gaseous ScCl2(NEt2), name: dichloro(diethylamido)scandium by ωB97M-V without VV10//ωB97X-D3(BJ) (remark: not checked against measurements) → orientationally averaged static electronic polarizability 17.9 Å^3
gaseous Ru(vtms)(CO)4, name: tetracarbonyl(vinyltrimethylsilane)ruthenium by ωB97M-V without VV10//ωB97X-D3(BJ) (remark: not checked against measurements) → orientationally averaged static electronic polarizability 27.0 Å^3